Relaxed structures from a DFT study of interstitial F at the Ga core of the perfect 60° dislocation in GaAs (F-43m)

They can include metastable forms and reference structures, such as a clean host or a free molecule. Learned potentials proposed many of the starting structures, and made any amorphous part.

The defect in the dipole's cell (As288FGa288, charge -1), relaxed in r2SCAN:
577
Lattice="18.9511 -19.7375 -0.8986 22.6495 19.7375 0.508 0 0 16.0337" pbc="T T T"
As 24.769 -0.43 -0.186
Ga 26.974 0.509 -0.205
As 23.008 -3.708 0.017
Ga 18.332 -2.88 0.001
Ga 25.312 -2.862 0.019
Ga 23.175 -6.17 0.143
As 16.097 -3.756 0.087
As 20.649 -16.857 0.204
Ga 23.028 -16.023 0.203
As 23.191 -13.556 0.234
As 25.607 -10.27 0.231
Ga 20.924 -9.453 0.222
As 20.869 -6.993 0.164
As 27.957 -6.911 0.206
Ga 16.264 -6.196 0.223
As 30.33 -3.417 0.182
Ga 16.118 -16.04 0.259
As 16.273 -13.585 0.322
Ga 25.555 -12.761 0.251
Ga 18.576 -12.743 0.262
As 18.62 -10.287 0.265
Ga 27.953 -9.429 0.271
Ga 30.298 -5.97 0.27
Ga 14.066 -9.485 0.383
As 14.01 -7.062 0.389
Ga 11.645 -3.02 0.416
As 11.141 -0.645 0.387
As 11.783 -10.294 0.509
Ga 32.879 -2.721 0.474
Ga 9.474 -6.372 0.62
As 7.162 -7.053 0.724
As 9.471 -3.989 0.743
As 40.44 -0.436 0.65
As 33.491 -0.299 0.654
Ga 35.905 0.441 0.657
As 36.458 2.866 0.825
Ga 5.176 -2.856 0.873
Ga 1.208 0.443 1.04
Ga 32.136 3.96 0.997
Ga 34.44 7.036 0.954
As 5.722 -0.44 1.068
Ga 8.145 0.332 1.065
As 8.827 2.747 1.137
As 32.128 6.351 1.058
As 29.89 3.135 1.186
Ga 29.814 10.275 1.164
Ga 11.359 3.455 1.267
As 11.316 6.008 1.251
Ga 13.651 6.931 1.329
Ga 27.555 7.087 1.267
As 13.656 9.453 1.275
As 27.517 9.505 1.272
Ga 16.002 10.278 1.346
As 16.063 12.766 1.344
Ga 25.333 13.59 1.341
Ga 25.435 3.752 1.443
As 18.404 6.153 1.413
As 25.306 6.196 1.373
Ga 20.711 6.982 1.412
As 20.669 9.443 1.378
Ga 22.974 10.28 1.356
As 23.03 12.737 1.378
Ga 18.425 13.56 1.391
As 18.626 16.023 1.444
As 25.509 16.041 1.415
As 14.443 -0.544 1.548
As 16.249 2.837 1.469
As 23.201 2.865 1.529
Ga 18.552 3.687 1.502
Ga 21 16.865 1.457
Ga 16.671 0.387 1.674
As 21.339 -0.441 1.772
As 28.258 -0.348 1.809
Ga 23.589 0.423 1.769
As 19.514 -3.717 2.028
Ga 21.789 -2.88 1.992
Ga 30.26 0.912 2.046
As 26.601 -3.649 2.067
Ga 14.93 -2.93 2.073
Ga 28.949 -2.759 2.123
As 17.202 -16.882 2.25
Ga 19.537 -16.022 2.216
Ga 22.039 -12.732 2.239
As 22.092 -10.266 2.228
Ga 24.422 -9.448 2.225
As 17.417 -7.016 2.228
As 24.387 -6.973 2.163
Ga 19.694 -6.172 2.161
Ga 26.715 -6.127 2.187
As 19.71 -13.563 2.259
Ga 15.177 -12.734 2.341
As 29.119 -10.311 2.294
Ga 17.48 -9.462 2.275
As 31.475 -6.877 2.304
As 15.196 -10.299 2.373
Ga 12.868 -6.269 2.411
Ga 33.855 -6.114 2.443
As 12.749 -3.855 2.399
Ga 10.637 -9.526 2.537
As 34.019 -3.631 2.483
As 10.612 -7.127 2.596
Ga 36.456 -2.858 2.553
As 36.975 -0.428 2.652
Ga 39.36 0.42 2.659
Ga 32.575 0.72 2.722
Ga 6.075 -6.21 2.753
Ga 8.462 -3.096 2.79
As 6.161 -3.777 2.852
Ga 35.457 3.782 2.852
As 35.536 6.206 2.939
As 2.292 -0.415 3.032
As 33.167 3.078 2.974
As 9.052 -0.728 3.093
Ga 4.665 0.438 3.068
As 5.212 2.867 3.103
Ga 7.657 3.624 3.136
Ga 30.995 7.107 3.09
As 30.963 9.511 3.147
Ga 28.765 3.905 3.217
As 7.762 6.117 3.161
Ga 10.14 6.897 3.234
As 12.667 2.707 3.311
As 28.713 6.314 3.25
Ga 12.488 10.33 3.258
Ga 26.391 10.31 3.292
As 26.424 12.745 3.332
Ga 13.145 0.236 3.43
Ga 14.986 3.639 3.429
As 14.877 6.126 3.358
As 21.878 6.162 3.425
Ga 17.206 6.968 3.402
Ga 24.157 7.01 3.379
As 17.179 9.444 3.359
As 24.11 9.459 3.356
Ga 19.509 10.263 3.381
As 19.575 12.728 3.39
Ga 21.904 13.563 3.39
As 22.106 16.021 3.448
Ga 24.44 16.891 3.433
As 19.76 2.86 3.535
As 26.595 2.92 3.451
Ga 22.035 3.706 3.515
As 17.886 -0.446 3.73
Ga 20.143 0.412 3.731
As 24.821 -0.426 3.803
Ga 27.047 0.505 3.764
As 23.014 -3.704 4.026
Ga 18.331 -2.88 4.01
Ga 25.322 -2.863 4.032
As 16.096 -3.756 4.096
As 20.655 -16.856 4.209
Ga 23.032 -16.022 4.21
As 23.193 -13.555 4.242
As 25.608 -10.269 4.239
Ga 20.926 -9.451 4.23
As 20.873 -6.99 4.172
As 27.958 -6.912 4.216
Ga 16.264 -6.197 4.232
Ga 23.18 -6.167 4.152
As 30.339 -3.427 4.198
Ga 16.122 -16.038 4.269
As 16.275 -13.583 4.331
Ga 25.556 -12.76 4.259
Ga 18.578 -12.741 4.271
As 18.622 -10.285 4.274
Ga 27.954 -9.43 4.279
Ga 30.302 -5.981 4.279
Ga 14.065 -9.485 4.393
As 14.009 -7.062 4.398
Ga 11.645 -3.021 4.424
As 11.139 -0.646 4.394
As 11.782 -10.295 4.518
Ga 32.887 -2.733 4.483
Ga 9.473 -6.373 4.628
As 40.465 -0.44 4.638
As 7.161 -7.053 4.733
As 33.514 -0.312 4.689
Ga 35.93 0.444 4.674
As 9.471 -3.989 4.752
As 36.459 2.87 4.839
Ga 5.174 -2.856 4.882
Ga 1.224 0.444 5.038
Ga 32.137 3.955 5.02
Ga 34.44 7.035 4.967
As 5.717 -0.439 5.078
Ga 8.14 0.331 5.075
As 8.825 2.746 5.146
As 32.128 6.348 5.071
As 29.9 3.108 5.208
Ga 29.812 10.275 5.174
Ga 11.357 3.454 5.275
As 11.315 6.007 5.26
Ga 13.651 6.929 5.338
Ga 27.562 7.07 5.274
As 13.656 9.45 5.284
As 27.52 9.493 5.277
As 16.068 12.756 5.348
As 18.402 6.154 5.423
As 25.311 6.187 5.378
Ga 20.709 6.983 5.423
As 20.667 9.445 5.388
Ga 16.003 10.271 5.353
Ga 22.972 10.282 5.367
As 23.028 12.739 5.388
Ga 18.429 13.555 5.395
Ga 25.331 13.593 5.35
As 18.636 16.017 5.444
As 25.506 16.044 5.424
As 16.248 2.837 5.478
As 23.21 2.862 5.532
Ga 18.551 3.688 5.512
Ga 25.451 3.74 5.454
Ga 21.01 16.863 5.46
As 14.44 -0.544 5.558
Ga 16.667 0.387 5.685
As 21.358 -0.438 5.769
As 28.281 -0.35 5.813
Ga 23.616 0.421 5.763
As 19.516 -3.716 6.036
Ga 21.792 -2.879 6
As 26.607 -3.649 6.079
Ga 14.929 -2.93 6.082
Ga 28.957 -2.761 6.139
Ga 30.29 0.894 6.113
Ga 19.545 -16.019 6.222
Ga 22.042 -12.73 6.247
As 22.094 -10.265 6.236
Ga 24.424 -9.447 6.233
As 17.418 -7.015 6.236
As 24.39 -6.972 6.171
Ga 19.696 -6.17 6.168
Ga 26.718 -6.127 6.198
As 17.214 -16.879 6.255
As 19.714 -13.561 6.266
As 29.118 -10.311 6.303
Ga 17.481 -9.461 6.283
As 31.477 -6.88 6.315
Ga 15.178 -12.733 6.351
As 15.197 -10.298 6.381
Ga 12.868 -6.269 6.42
Ga 33.861 -6.128 6.446
As 12.748 -3.855 6.408
Ga 10.636 -9.527 6.547
As 34.038 -3.651 6.479
As 10.611 -7.127 6.605
Ga 36.476 -2.866 6.556
As 37.053 -0.443 6.628
Ga 39.409 0.421 6.648
Ga 6.074 -6.209 6.762
Ga 8.462 -3.095 6.798
Ga 32.622 0.719 6.761
As 6.16 -3.777 6.861
Ga 35.457 3.784 6.868
As 2.284 -0.412 7.044
As 33.167 3.085 6.999
As 35.538 6.208 6.95
As 9.052 -0.728 7.102
Ga 4.659 0.439 7.08
As 5.21 2.867 7.112
Ga 7.656 3.624 7.144
Ga 30.991 7.107 7.102
As 7.762 6.117 7.17
Ga 10.14 6.897 7.243
As 30.962 9.511 7.155
As 12.666 2.708 7.319
Ga 28.783 3.885 7.265
As 28.715 6.3 7.258
Ga 12.488 10.328 7.267
Ga 26.391 10.309 7.294
As 26.424 12.745 7.337
Ga 13.143 0.236 7.44
Ga 14.985 3.64 7.438
As 14.876 6.127 7.367
As 21.88 6.16 7.431
Ga 17.205 6.969 7.412
Ga 24.162 7.003 7.386
As 17.178 9.446 7.37
As 24.111 9.455 7.363
Ga 19.508 10.265 7.391
As 19.572 12.73 7.401
Ga 21.901 13.566 7.401
Ga 24.438 16.894 7.443
As 19.764 2.859 7.54
As 26.603 2.907 7.46
Ga 22.04 3.702 7.521
As 22.104 16.024 7.46
As 17.894 -0.445 7.734
Ga 20.154 0.411 7.732
As 24.819 -0.431 7.804
Ga 27.048 0.487 7.773
As 23.013 -3.706 8.033
Ga 18.332 -2.88 8.018
Ga 25.32 -2.867 8.042
As 16.097 -3.756 8.103
As 20.653 -16.856 8.221
Ga 23.03 -16.022 8.22
As 25.609 -10.269 8.248
Ga 20.927 -9.451 8.238
As 20.872 -6.99 8.18
As 27.961 -6.91 8.226
Ga 16.264 -6.197 8.24
Ga 23.178 -6.169 8.16
As 30.35 -3.419 8.21
Ga 16.132 -16.035 8.275
As 16.281 -13.581 8.338
As 23.193 -13.555 8.251
Ga 25.556 -12.76 8.268
Ga 18.582 -12.74 8.279
As 18.623 -10.284 8.282
Ga 27.955 -9.428 8.288
Ga 30.306 -5.972 8.29
Ga 14.063 -9.487 8.401
As 14.009 -7.063 8.406
Ga 11.644 -3.021 8.433
As 11.138 -0.646 8.406
As 11.78 -10.298 8.527
Ga 32.925 -2.754 8.48
Ga 9.473 -6.373 8.637
As 33.696 -0.373 8.612
Ga 36.044 0.432 8.647
As 7.16 -7.053 8.742
As 40.452 -0.434 8.663
As 9.471 -3.989 8.76
As 36.479 2.87 8.844
Ga 5.173 -2.855 8.89
Ga 32.091 3.948 9.038
Ga 34.433 7.03 8.978
As 5.716 -0.439 9.087
Ga 8.14 0.332 9.084
Ga 1.215 0.444 9.056
As 32.12 6.343 9.081
As 8.825 2.747 9.155
Ga 29.812 10.275 9.183
As 29.878 3.05 9.256
Ga 11.357 3.455 9.284
As 11.315 6.008 9.269
Ga 13.65 6.931 9.348
Ga 27.56 7.076 9.274
As 13.655 9.453 9.295
As 27.518 9.498 9.281
As 18.403 6.154 9.43
As 25.313 6.18 9.384
Ga 20.711 6.982 9.429
As 20.668 9.444 9.396
Ga 16.002 10.276 9.365
Ga 22.973 10.281 9.373
As 23.028 12.739 9.396
As 16.064 12.762 9.364
Ga 18.425 13.558 9.408
Ga 25.331 13.592 9.357
As 25.506 16.044 9.433
As 16.25 2.837 9.485
As 23.211 2.86 9.539
Ga 18.553 3.687 9.518
Ga 25.456 3.729 9.463
As 18.632 16.021 9.462
Ga 21.005 16.868 9.473
As 14.444 -0.543 9.565
Ga 16.672 0.387 9.69
As 21.358 -0.439 9.775
As 28.266 -0.357 9.801
Ga 23.618 0.418 9.768
As 19.516 -3.716 10.043
Ga 21.791 -2.88 10.007
As 26.597 -3.66 10.087
Ga 14.931 -2.93 10.09
Ga 28.936 -2.749 10.135
Ga 30.394 0.73 10.058
Ga 19.541 -16.022 10.234
As 22.092 -10.268 10.245
Ga 24.421 -9.451 10.242
As 17.418 -7.014 10.244
As 24.384 -6.978 10.18
Ga 19.695 -6.171 10.176
Ga 26.71 -6.132 10.207
As 17.209 -16.881 10.268
As 19.712 -13.563 10.276
Ga 22.04 -12.733 10.256
As 29.118 -10.309 10.313
Ga 17.481 -9.461 10.291
As 31.472 -6.871 10.331
Ga 15.181 -12.732 10.358
As 15.198 -10.297 10.389
Ga 12.868 -6.268 10.428
As 12.749 -3.855 10.415
Ga 33.854 -6.116 10.464
As 34.027 -3.637 10.512
Ga 10.635 -9.526 10.554
As 10.612 -7.127 10.613
Ga 36.465 -2.858 10.571
Ga 32.739 0.681 10.578
As 37.02 -0.434 10.681
Ga 39.384 0.419 10.681
Ga 6.074 -6.209 10.77
Ga 8.462 -3.095 10.807
As 6.16 -3.777 10.869
Ga 35.456 3.783 10.871
As 33.175 3.063 10.981
As 35.543 6.207 10.955
As 9.051 -0.728 11.11
As 2.282 -0.412 11.057
Ga 4.658 0.438 11.089
As 5.21 2.867 11.121
Ga 30.985 7.107 11.11
Ga 7.656 3.624 11.153
Ga 28.763 3.91 11.243
As 7.761 6.117 11.178
As 30.962 9.511 11.164
As 12.667 2.708 11.327
As 28.703 6.319 11.264
Ga 10.14 6.899 11.252
Ga 12.486 10.335 11.278
Ga 26.392 10.308 11.301
As 26.424 12.744 11.345
Ga 13.146 0.236 11.447
Ga 14.987 3.64 11.445
As 14.877 6.127 11.375
As 21.881 6.159 11.439
Ga 17.206 6.969 11.42
Ga 24.163 7.003 11.389
As 17.179 9.447 11.379
As 24.111 9.455 11.369
Ga 19.509 10.265 11.399
As 19.572 12.731 11.411
Ga 21.901 13.566 11.409
As 19.763 2.859 11.548
As 26.601 2.897 11.472
Ga 22.04 3.701 11.525
As 22.102 16.025 11.47
Ga 24.437 16.893 11.453
As 17.894 -0.445 11.742
Ga 20.155 0.41 11.738
As 24.82 -0.426 11.81
Ga 27.065 0.469 11.787
As 23.009 -3.708 12.041
Ga 18.333 -2.88 12.026
Ga 25.313 -2.863 12.046
F 30.353 0.151 12.047
As 16.097 -3.755 12.112
As 20.652 -16.857 12.231
Ga 23.029 -16.023 12.229
Ga 20.924 -9.453 12.247
As 20.87 -6.992 12.189
As 27.957 -6.91 12.235
Ga 16.264 -6.196 12.248
Ga 23.176 -6.17 12.168
As 30.33 -3.401 12.216
Ga 16.119 -16.04 12.285
As 16.276 -13.585 12.347
As 23.192 -13.556 12.26
Ga 25.555 -12.76 12.277
Ga 18.577 -12.743 12.288
As 18.621 -10.287 12.29
As 25.608 -10.27 12.257
Ga 27.953 -9.427 12.297
Ga 30.295 -5.95 12.301
Ga 14.065 -9.485 12.409
As 14.01 -7.062 12.414
Ga 11.645 -3.021 12.44
As 11.139 -0.646 12.41
As 11.782 -10.295 12.534
Ga 32.89 -2.693 12.493
Ga 9.473 -6.372 12.645
As 7.161 -7.052 12.75
As 40.448 -0.436 12.681
As 33.539 -0.287 12.664
Ga 35.926 0.43 12.687
As 9.472 -3.989 12.768
Ga 5.173 -2.856 12.899
As 36.462 2.86 12.851
Ga 32.12 3.94 13.033
Ga 34.438 7.035 12.981
As 5.715 -0.439 13.096
Ga 8.139 0.331 13.092
Ga 1.213 0.443 13.068
As 32.13 6.338 13.08
As 8.825 2.746 13.163
As 29.865 3.161 13.249
Ga 29.812 10.277 13.191
Ga 11.358 3.455 13.292
As 11.315 6.008 13.277
Ga 27.556 7.082 13.284
As 13.656 9.454 13.302
As 27.517 9.502 13.292
As 18.404 6.154 13.438
As 25.31 6.184 13.392
Ga 13.651 6.932 13.355
Ga 20.712 6.982 13.436
As 20.669 9.444 13.404
Ga 16.002 10.278 13.374
Ga 22.974 10.281 13.38
As 23.028 12.738 13.404
As 16.064 12.764 13.374
Ga 18.425 13.561 13.417
Ga 25.332 13.59 13.366
As 25.506 16.043 13.441
As 16.25 2.837 13.493
As 23.205 2.86 13.548
Ga 18.554 3.687 13.526
Ga 25.445 3.734 13.457
As 18.627 16.023 13.474
Ga 21.002 16.866 13.484
As 14.444 -0.543 13.573
Ga 16.672 0.387 13.698
As 21.355 -0.44 13.785
Ga 23.614 0.419 13.772
Ga 30.236 0.832 13.843
As 28.159 -0.34 13.921
Ga 21.789 -2.881 14.015
As 19.514 -3.717 14.053
As 26.593 -3.655 14.093
Ga 14.931 -2.93 14.098
Ga 28.925 -2.721 14.144
Ga 19.537 -16.023 14.242
As 24.383 -6.977 14.188
Ga 19.694 -6.172 14.185
Ga 26.708 -6.129 14.213
As 17.203 -16.883 14.276
As 19.71 -13.564 14.285
Ga 22.038 -12.733 14.264
As 22.091 -10.268 14.254
As 29.118 -10.31 14.32
Ga 17.479 -9.463 14.3
Ga 24.42 -9.451 14.25
As 17.417 -7.016 14.253
As 31.473 -6.872 14.33
Ga 15.174 -12.737 14.366
As 15.196 -10.301 14.398
Ga 12.868 -6.268 14.436
As 12.749 -3.855 14.424
Ga 33.852 -6.106 14.469
As 34.014 -3.623 14.508
Ga 10.636 -9.526 14.562
As 10.612 -7.127 14.621
Ga 36.452 -2.856 14.582
As 36.988 -0.43 14.687
Ga 39.363 0.419 14.69
Ga 32.497 0.703 14.708
Ga 6.075 -6.209 14.779
Ga 8.463 -3.095 14.814
As 6.162 -3.777 14.877
Ga 35.444 3.774 14.873
As 33.161 3.052 14.998
As 35.535 6.2 14.962
As 9.055 -0.728 15.117
As 2.283 -0.414 15.066
Ga 4.659 0.438 15.099
As 5.21 2.867 15.13
Ga 30.99 7.103 15.109
Ga 7.656 3.624 15.162
Ga 28.744 3.928 15.245
As 7.762 6.117 15.187
As 30.963 9.508 15.17
As 12.668 2.708 15.335
As 28.7 6.332 15.282
Ga 10.14 6.899 15.26
Ga 12.486 10.335 15.284
Ga 26.392 10.309 15.312
As 14.877 6.127 15.383
As 21.88 6.16 15.448
Ga 17.206 6.969 15.428
Ga 24.16 7.005 15.398
As 17.179 9.446 15.387
As 24.111 9.456 15.378
Ga 19.509 10.265 15.407
As 19.573 12.73 15.419
As 26.425 12.744 15.354
Ga 21.902 13.565 15.417
Ga 13.146 0.236 15.455
As 26.58 2.928 15.487
Ga 14.987 3.64 15.453
Ga 22.037 3.703 15.535
As 22.103 16.023 15.478
Ga 24.437 16.891 15.461
As 19.762 2.859 15.558
Ga 20.154 0.411 15.748
As 17.894 -0.445 15.751
